compound  symmetry  functional  mean Bader basin volume V_Bader of Rb [Å3]  mean Bader basin volume V_Bader of Sr [Å3]  mean Bader basin volume V_Bader of Ce [Å3]  mean Bader basin volume V_Bader of S [Å3]
Rb2SrCeS4  P2/m, #10  r²SCAN+rVV10  28.5  18.8  19.1  35.1